When an extra B atom in amorphous Ni50Ta50 (relaxed from the largest voids, mean over sites) is calculated with PBEsol on r2SCAN geometries (remark: the same calculation in r2SCAN missed its lab check; a learned potential made the glass; single hops understate the barrier to diffusion), the min Em (single hop) is 1.10 eV.
We ran RPBE on r2SCAN geometries on Be interstitial in a-Ni55W45 (relaxed from the largest voids, site-averaged) (remark: the same calculation in r2SCAN missed its lab check; a learned potential made the glass; single hops understate the barrier to diffusion) and found that its min Em (single hop) is 1.12 eV.
We ran RPBE on r2SCAN geometries on Si interstitial in a-Zr41Si11N48 (relaxed from the largest voids, site-averaged) (remark: the same calculation in r2SCAN missed its lab check; a learned potential made the glass; the glass settled further at some sites; a lower path may be missing; single hops understate the barrier to diffusion) and found that its min Em (single hop) is 0.73 eV and its E_sol at the saddle point of the easiest hop, referenced to bulk Si is 1.25 eV.
When Ga interstitial in a-Ru80P20 (relaxed from the largest voids, site-averaged) is calculated with RPBE on r2SCAN geometries (remark: the same calculation in r2SCAN missed its lab check; a learned potential made the glass; single hops understate the barrier to diffusion), the min Em (single hop) is 0.97 eV.
We ran PBEsol on r2SCAN geometries on Sn interstitial in a-TiB2 (relaxed from the largest voids, site-averaged) (remark: the same calculation in r2SCAN missed its lab check; a learned potential made the glass; the glass settled further at some sites; single hops understate the barrier to diffusion) and found that its min Em (single hop) is 3.12 eV.
We ran PBEsol on r2SCAN geometries on Li interstitial in a-Ti42Si8N50 (relaxed from the largest voids, site-averaged) (remark: the same calculation in r2SCAN missed its lab check; a learned potential made the glass; the glass settled further at some sites; single hops understate the barrier to diffusion) and found that its min Em (single hop) is 1.30 eV and its E_sol at the saddle point of the easiest hop, referenced to bulk Li is 0.19 eV.
We ran PBEsol on r2SCAN geometries on La interstitial in a-Ni50Ta50 (relaxed from the largest voids, site-averaged) (remark: the same calculation in r2SCAN missed its lab check; a learned potential made the glass; single hops understate the barrier to diffusion) and found that its min Em (single hop) is 1.78 eV.
When an extra Pd atom in amorphous W36Si14N50 (relaxed from the largest voids, mean over sites) is calculated with RPBE on r2SCAN geometries (remark: the same calculation in r2SCAN missed its lab check; a learned potential made the glass; single hops understate the barrier to diffusion), the min Em (single hop) is 0.90 eV.
When Zn interstitial in a-Ta75Si25 (relaxed from the largest voids, site-averaged) is calculated with PBEsol on r2SCAN geometries (remark: the same calculation in r2SCAN missed its lab check; a learned potential made the glass; some hops don't start from their lowest state; single hops understate the barrier to diffusion), the min Em (single hop) is 0.72 eV and the E_sol at the saddle point of the easiest hop, referenced to bulk Zn is 1.85 eV.
We ran PBEsol on r2SCAN geometries on Zn interstitial in a-Ta40W35Si25 (relaxed from the largest voids, site-averaged) (remark: the same calculation in r2SCAN missed its lab check; a learned potential made the glass; other atoms move most in some hops; some hops don't start from their lowest state; the glass settled further at some sites; single hops understate the barrier to diffusion) and found that its min Em (single hop) is 1.23 eV and its E_sol at the saddle point of the easiest hop, referenced to bulk Zn is 1.93 eV.
When an extra La atom in amorphous WSi2 (relaxed from the largest voids, mean over sites) is calculated with RPBE on r2SCAN geometries (remark: the same calculation in r2SCAN missed its lab check; a learned potential made the glass; other atoms move most in some hops; single hops understate the barrier to diffusion), the min Em (single hop) is 1.72 eV and the E_sol at the saddle point of the easiest hop, referenced to bulk La is 1.25 eV.
When an extra Ge atom in amorphous Ti38B25N37 (relaxed from the largest voids, mean over sites) is calculated with r2SCAN (remark: this method missed its lab check; a learned potential made the glass; other atoms move most in some hops; single hops understate the barrier to diffusion), the min Em (single hop) is 0.95 eV and the E_sol at the saddle point of the easiest hop, referenced to bulk Ge is 2.93 eV.